DFT results

Crystal	Space group	Case	lab value	Method	Result
Ni4O5	P-3m1	-	-	r²SCAN	crystallographic density Dx 5.70 g/cm3; energy relative to competing phases 147 meV/atom; cohesive energy Ec 4.63 eV/atom; density of states at the Fermi energy 0.36 per eV per atom
sodium lutetium sulfide	R-3m	-	-	r2SCAN+rVV10	crystallographic density Dx 5.12 g/cm3; energy relative to competing phases -182 meV/atom; cohesive energy Ec 5.09 eV/atom
CuFeF6	R-3	-	-	r2SCAN+U	crystallographic density Dx 4.07 g/cm3; energy relative to competing phases -4 meV/atom
NiZr2S4	C2/m	-	-	r²SCAN	crystallographic density Dx 4.75 g/cm3; energy relative to competing phases 86 meV/atom; cohesive energy Ec 5.46 eV/atom; density of states at the Fermi energy 0.27 per eV per atom
Mn2PSe	C2	-	-	r2SCAN+rVV10	crystallographic density Dx 4.15 g/cm3; energy relative to competing phases 267 meV/atom; cohesive energy Ec 3.78 eV/atom; density of states at the Fermi energy 0.30 per eV per atom
Cs2As4O7	C2	-	-	r²SCAN	crystallographic density Dx 3.83 g/cm3; energy relative to competing phases 9 meV/atom; cohesive energy Ec 3.99 eV/atom
Li2Ni3RuO8	R-3	-	-	r2SCAN+U	crystallographic density Dx 4.99 g/cm3
Li3Mn4Ni4Ge4	R3m	-	-	r²SCAN	crystallographic density Dx 6.66 g/cm3; energy relative to competing phases 10 meV/atom; cohesive energy Ec 3.79 eV/atom; density of states at the Fermi energy 0.25 per eV per atom
Li4Cu2Te3	I4/mmm	-	-	GGA-PBE	crystallographic density Dx 4.61 g/cm3; energy relative to competing phases 69 meV/atom; cohesive energy Ec 2.95 eV/atom
LiCaC2N	C2/m	NSP calculation	-	r²SCAN	crystallographic density Dx 2.25 g/cm3; cohesive energy Ec 5.29 eV/atom
CsMg(N3)3	R-3	-	-	r²SCAN	crystallographic density Dx 2.29 g/cm3; energy relative to competing phases 149 meV/atom; cohesive energy Ec 4.20 eV/atom
Na2ZnWO5	P4/nmm	-	-	r²SCAN	crystallographic density Dx 5.16 g/cm3; energy relative to competing phases 87 meV/atom; cohesive energy Ec 4.96 eV/atom
RbSrBr3	Pnma	-	-	GGA-PBE	crystallographic density Dx 3.56 g/cm3; energy relative to competing phases -2 meV/atom; cohesive energy Ec 3.31 eV/atom
SnP2Se2S4	P1	-	-	rev-vdW-DF2	crystallographic density Dx 3.62 g/cm3; energy relative to competing phases 19 meV/atom
AgHgSbS3	Cmc21	-	-	r²SCAN	crystallographic density Dx 5.84 g/cm3; energy relative to competing phases 68 meV/atom; cohesive energy Ec 2.64 eV/atom
BeH2B2O5	C2	-	-	r²SCAN	crystallographic density Dx 2.88 g/cm3; energy relative to competing phases 72 meV/atom; cohesive energy Ec 5.65 eV/atom
SrY2TiO6	P21	-	-	r²SCAN	crystallographic density Dx 5.22 g/cm3; energy relative to competing phases 78 meV/atom; cohesive energy Ec 6.76 eV/atom
PbLuCuS3	P21/m	-	PbLuCuS3 (phase not stated): density = 7.124 g/cm³ (orthorhombic, calculated from X-ray cell)	r2SCAN+rVV10	crystallographic density Dx 6.97 g/cm3; energy relative to competing phases 21 meV/atom; cohesive energy Ec 4.78 eV/atom
chalcopyrite BeCN2	-	-	-	r²SCAN	crystallographic density Dx 3.34 g/cm3; energy relative to competing phases 69 meV/atom; cohesive energy Ec 5.71 eV/atom
BaMg2	I41/amd	-	-	GGA-PBE	crystallographic density Dx 2.65 g/cm3; energy relative to competing phases 122 meV/atom; cohesive energy Ec 1.60 eV/atom; density of states at the Fermi energy 0.99 per eV per atom
NaCo2MnO6	P1	-	-	r2SCAN+U	crystallographic density Dx 4.18 g/cm3; energy relative to competing phases 24 meV/atom
Sr3Co2O6	Imm2	-	-	r2SCAN+U	crystallographic density Dx 5.29 g/cm3; energy relative to competing phases 8 meV/atom
gallium monochloride	Cmcm	-	-	GGA-PBE	crystallographic density Dx 3.34 g/cm3; energy relative to competing phases 67 meV/atom; cohesive energy Ec 2.76 eV/atom
SrBiF7	P21	-	-	r²SCAN	crystallographic density Dx 4.61 g/cm3; energy relative to competing phases -49 meV/atom; cohesive energy Ec 3.89 eV/atom